MoSSe, sheet by r²SCAN => cell length a 3.250 Å, length of lattice vector b 5.625 Å, thickness excluding van der Waals radii 3.345 Å
Ag2F in P-3m1, N substituting for F, 1 in 9 by LDA => cell length a 2.924 Å, cell parameter along the c axis 5.532 Å, average bond length at the dopant site (6 nearest neighbors) 2.265 Å, change in cell volume per atom -0.298 %
TaNbC2 in C2/m, Mo substituting for Nb, 25% Mo by r²SCAN => cell length a 10.43 Å, length of lattice vector b 3.150 Å, cell parameter along the c axis 5.487 Å, average bond length at the dopant site (6 nearest neighbors) 2.247 Å, change in cell volume per atom -0.779 %
TaSbO₅ in Pm, #6 by GGA-PBE => cell length a 3.895 Å, length of lattice vector b 3.863 Å, cell parameter along the c axis 6.817 Å
Y₂CSe, film with its surfaces parallel to the (112̄0) planes, about 7 Å thick (on the ordered crystal's own axes) by GGA-PBEsol => cell length a 6.441 Å, length of lattice vector b 6.832 Å, average distance from each atom to its closest neighbor 2.424 Å, thickness excluding van der Waals radii 6.165 Å
Rh₂S₃ in R3̄c, #167, Pb_Rh, 1 in 12 by GGA-PBE => cell length a 6.083 Å, cell parameter along the c axis 16.13 Å, average bond length at the dopant site (6 nearest neighbors) 2.701 Å, change in cell volume per atom 4.316 %
Hf2ZrTaSe8 in C2/m by PBE+D3(BJ) => cell length a 13.70 Å, length of lattice vector b 3.638 Å, cell parameter along the c axis 12.63 Å, mass per unit volume 7.501 g/cm^3, average distance from each atom to its closest neighbor 2.635 Å, lattice angle β of the conventional cell 117.5 °
InGaZnO₄ in R3m, #160, Ge_In, 1 in 4 by GGA-PBEsol => cell length a 3.291 Å, cell parameter along the c axis 25.84 Å, average bond length at the dopant site (6 nearest neighbors) 1.982 Å, change in cell volume per atom -1.406 %
ordered Si₀.₃₇₅Ge₀.₆₂₅ in P4̄3m, #215, N_Ge (next to 4 Ge), 1 in 20 by GGA-PBE => cell length a 5.585 Å, average bond length at the dopant site (4 nearest neighbors) 2.133 Å, change in cell volume per atom -3.286 %
LaIr₂As₂ in P4/nmm, #129 by GGA-PBE => cell length a 4.329 Å, cell parameter along the c axis 10.13 Å, mass per unit volume 11.77 g/cm^3, average distance from each atom to its closest neighbor 2.651 Å, shortest nearest-neighbor distance 2.462 Å
nevskite (BiSe) by PBE+D3(BJ) => cell length a 4.216 Å, cell parameter along the c axis 22.58 Å; vs lab value: a = 5.99 Å (298 K)
SnGe6Pb in P3m1 by LDA => cell length a 4.147 Å, cell parameter along the c axis 13.71 Å
Cu, film with its surfaces parallel to the (0001) planes, about 14 Å thick by GGA-PBEsol => cell length a 2.524 Å, average distance from each atom to its closest neighbor 2.510 Å, thickness excluding van der Waals radii 12.29 Å
Na₂Mn₂AsSb in P4mm, #99, P_As, 1 in 4 by GGA-PBEsol => cell length a 4.145 Å, cell parameter along the c axis 7.222 Å, average bond length at the dopant site (4 nearest neighbors) 2.389 Å, change in cell volume per atom -1.060 %
Mg₃AsBi in Pmm2, #25 by GGA-PBE => cell length a 4.430 Å, length of lattice vector b 4.721 Å, cell parameter along the c axis 6.673 Å, mass per unit volume 4.246 g/cm^3, average distance from each atom to its closest neighbor 2.770 Å, Bi–neighbour distance averaged over the 6 closest atoms 2.931 Å
ScTaO₄ in I4₁md, #109, Ti_Ta, 1 in 6 by GGA-PBEsol => cell length a 6.716 Å, cell parameter along the c axis 6.257 Å, average bond length at the dopant site (6 nearest neighbors) 1.986 Å, change in cell volume per atom -0.530 %
ordered Hf₀.₆Zr₀.₄N in R3̄m, #166 by GGA-PBEsol => cell length a 3.196 Å, cell parameter along the c axis 39.22 Å
Ba₂HfZrO₆ in P4/mmm, #123, K_Ba, 12.5% K by GGA-PBEsol => cell length a 5.898 Å, cell parameter along the c axis 4.170 Å, average bond length at the dopant site (12 nearest neighbors) 3.001 Å, change in cell volume per atom -0.152 %
ordered W₀.₇₅Mo₀.₂₅S₂ in Pmm2, #25, P_S (site 1 of 4), 1 in 16 by PBE+D3(BJ) => cell length a 3.163 Å, length of lattice vector b 11.94 Å, cell parameter along the c axis 5.481 Å, average bond length at the dopant site (3 nearest neighbors) 2.413 Å, change in cell volume per atom -0.954 %
WSSe in P6̄m2, #187, As_S, 1 in 8 by PBE+D3(BJ) => cell length a 3.230 Å, cell parameter along the c axis 12.31 Å, average bond length at the dopant site (3 nearest neighbors) 2.542 Å, change in cell volume per atom -0.043 %
CoCu2 in Fm-3m by GGA-PBEsol => cell length a 5.412 Å, mass per unit volume 7.793 g/cm^3, average distance from each atom to its closest neighbor 2.344 Å, shortest nearest-neighbor distance 2.344 Å
Sb3GaSe4Te2, Br substituting for Se (site 3 of 4) in a sheet, 1 in 8 by r²SCAN => cell length a 4.137 Å, length of lattice vector b 7.195 Å, thickness excluding van der Waals radii 7.238 Å, average bond length at the dopant site (3 nearest neighbors) 3.107 Å, ΔA_atom/A_atom 1.640 %
ordered Ge₁.₅Si₁.₅N₄ in P6̄, #174, Sb_Ge, 1 in 6 by GGA-PBEsol => cell length a 7.913 Å, cell parameter along the c axis 3.030 Å, average bond length at the dopant site (4 nearest neighbors) 2.052 Å, change in cell volume per atom 2.953 %
8H-ZnS in P63mc, Cl substituting for S (site 1 of 4), 1 in 24 by GGA-PBE => cell length a 3.870 Å, cell parameter along the c axis 25.34 Å, average bond length at the dopant site (4 nearest neighbors) 2.589 Å, change in cell volume per atom 1.779 %
LiGe₂N₃ in Cmc2₁, #36, Sb_Ge, 1 in 12 by r²SCAN => cell length a 9.614 Å, length of lattice vector b 5.549 Å, cell parameter along the c axis 5.113 Å, average bond length at the dopant site (4 nearest neighbors) 2.077 Å, change in cell volume per atom 2.731 %
TiN by GGA-PBEsol => cell length a 4.204 Å, mass per unit volume 5.531 g/cm^3, average distance from each atom to its closest neighbor 2.102 Å, N–neighbour distance averaged over the 6 closest atoms 2.102 Å; vs lab value: a = 4.244 Å, density 5.43 g/cm³ (theoretical density)
Li₂MgSi in P4̄3m, #215, Zn_Li (site 1 of 3), 1 in 16 by r²SCAN => cell length a 6.335 Å, average bond length at the dopant site (8 nearest neighbors) 2.600 Å, change in cell volume per atom 0.237 %
zinc-blende GaSb in F-43m, Ge substituting for Ga, 1 in 16 by GGA-PBE => cell length a 6.237 Å, average bond length at the dopant site (4 nearest neighbors) 2.740 Å, change in cell volume per atom 0.910 %
Sn4Si4C5Ge3 in Pm by r²SCAN => cell length a 6.364 Å, length of lattice vector b 3.533 Å, cell parameter along the c axis 12.09 Å
Fe2CoPt in Pmm2 by GGA-PBE => cell length a 2.792 Å, length of lattice vector b 5.699 Å, cell parameter along the c axis 9.614 Å
Bi₂SbSe₃ in P3̄m1, #164, Ge_Sb, 1 in 4 by r²SCAN => cell length a 4.522 Å, cell parameter along the c axis 9.140 Å, average bond length at the dopant site (6 nearest neighbors) 2.911 Å, change in cell volume per atom -1.016 %
BaPtP in P2₁3, #198, Te_P, 1 in 8 by GGA-PBE => cell length a 6.675 Å, average bond length at the dopant site (3 nearest neighbors) 2.743 Å, change in cell volume per atom 3.649 %